First-principles data

Calculations on electrons in matlockite-type BaClF (space group P4/nmm) with r²SCAN+SOC yield a S (900 K, doping 1e+18 cm⁻³) of -567 uV/K, a S (900 K, doping 1e+19 cm⁻³) of -370 uV/K and a S (900 K, doping 1e+20 cm⁻³) of -182 uV/K. Calculations on holes in Y₄Ti₃O₁₂ (space group P-1) with r²SCAN+SOC yield a S (900 K, doping 1e+18 cm⁻³) of 765 uV/K, a S (900 K, doping 1e+19 cm⁻³) of 567 uV/K, a S (900 K, doping 1e+20 cm⁻³) of 368 uV/K and a S (900 K, doping 1e+21 cm⁻³) of 170 uV/K. Calculations on CB electrons in hexagonal MgB₂ with HSE06+SOC yield a S (900 K, doping 1e+18 cm⁻³) of 8 uV/K, a S (900 K, doping 1e+19 cm⁻³) of 8 uV/K, a S (900 K, doping 1e+20 cm⁻³) of 8 uV/K and a S (900 K, doping 1e+21 cm⁻³) of 8 uV/K. Calculations on holes in ZrSnS₃ (space group Pnma) with r²SCAN+SOC (remark: The undoped crystal's own electrons and holes change the coefficient by 10 μV/K or more up to 10¹⁸ per cm³ at 900 K, and the second set's often at heavier doping and lower temperature too. Those values hang on the gap, and on giving electrons and holes the same relaxation time. r2SCAN usually makes a gap too narrow. HSE06 gives these bands a gap of 1.52 eV) yield a S (900 K, doping 1e+18 cm⁻³) of 570 uV/K, a S (900 K, doping 1e+19 cm⁻³) of 453 uV/K, a S (900 K, doping 1e+20 cm⁻³) of 259 uV/K and a S (900 K, doping 1e+21 cm⁻³) of 94 uV/K. Calculations on holes in Rb₃PdF₅ (space group P4/mbm) with r²SCAN+SOC (remark: The holes are so heavy that they may hop rather than move in bands, which the calculation assumes) yield a S (900 K, doping 1e+18 cm⁻³) of 866 uV/K, a S (900 K, doping 1e+19 cm⁻³) of 671 uV/K, a S (900 K, doping 1e+20 cm⁻³) of 473 uV/K and a S (900 K, doping 1e+21 cm⁻³) of 274 uV/K. Calculations on electrons in CuCd2GaTe4 (space group I-42m) with HSE06+SOC yield a S (900 K, doping 1e+18 cm⁻³) of -419 uV/K, a S (900 K, doping 1e+19 cm⁻³) of -246 uV/K and a S (900 K, doping 1e+20 cm⁻³) of -145 uV/K. With r²SCAN+SOC, we obtain for CB electrons in RbCuO (space group I4/mmm) a S (900 K, doping 1e+18 cm⁻³) of -623 uV/K, a S (900 K, doping 1e+19 cm⁻³) of -426 uV/K, a S (900 K, doping 1e+20 cm⁻³) of -237 uV/K and a S (900 K, doping 1e+21 cm⁻³) of -81 uV/K. With HSE06+SOC, we obtain for CB electrons in Li₂Nb₄O₁₁ (space group C2/m) a S (900 K, doping 1e+18 cm⁻³) of -694 uV/K, a S (900 K, doping 1e+19 cm⁻³) of -496 uV/K, a S (900 K, doping 1e+20 cm⁻³) of -297 uV/K and a S (900 K, doping 1e+21 cm⁻³) of -100 uV/K. Calculations on CB electrons in PtHg₄ (space group Im-3m) with r²SCAN+SOC (remark: The undoped crystal's own electrons and holes change the coefficient by 10 μV/K or more up to 10²¹ per cm³ at 300 K, up to 10²¹ at 600 K and up to 10²¹ at 900 K, and the second set's often at heavier doping and lower temperature too. Those values, of which some even have their sign reversed, hang on the overlap, and on giving electrons and holes the same relaxation time. HSE06 gives these bands no gap) yield a S (900 K, doping 1e+18 cm⁻³) of 39 uV/K, a S (900 K, doping 1e+19 cm⁻³) of 39 uV/K, a S (900 K, doping 1e+20 cm⁻³) of 39 uV/K and a S (900 K, doping 1e+21 cm⁻³) of 16 uV/K. Calculations on holes in Li₂MoO₄ (space group R-3) with HSE06+SOC (remark: The holes are so heavy that they may hop rather than move in bands, which the calculation assumes) yield a S (900 K, doping 1e+18 cm⁻³) of 829 uV/K, a S (900 K, doping 1e+19 cm⁻³) of 631 uV/K, a S (900 K, doping 1e+20 cm⁻³) of 432 uV/K and a S (900 K, doping 1e+21 cm⁻³) of 233 uV/K. Calculations on CB electrons in Ca₂MgSb₂ (space group Cmc2₁) with r²SCAN+SOC (remark: The undoped crystal's own electrons and holes change the coefficient by 10 μV/K or more up to 10¹⁸ per cm³ at 900 K, and the second set's often at heavier doping and lower temperature too. Those values hang on the gap, and on giving electrons and holes the same relaxation time. r2SCAN usually makes a gap too narrow. HSE06 gives these bands a gap of 0.85 eV) yield a S (900 K, doping 1e+18 cm⁻³) of -397 uV/K, a S (900 K, doping 1e+19 cm⁻³) of -339 uV/K and a S (900 K, doping 1e+20 cm⁻³) of -161 uV/K. Calculations on CB electrons in BaSn₂O₃ (space group Imma) with r²SCAN+SOC (remark: The undoped crystal's own electrons and holes change the coefficient by 10 μV/K or more up to 10¹⁸ per cm³ at 900 K, and the second set's often at heavier doping and lower temperature too. Those values hang on the gap, and on giving electrons and holes the same relaxation time. r2SCAN usually makes a gap too narrow. HSE06 gives these bands a gap of 1.28 eV) yield a S (900 K, doping 1e+18 cm⁻³) of -520 uV/K, a S (900 K, doping 1e+19 cm⁻³) of -405 uV/K, a S (900 K, doping 1e+20 cm⁻³) of -216 uV/K and a S (900 K, doping 1e+21 cm⁻³) of -66 uV/K.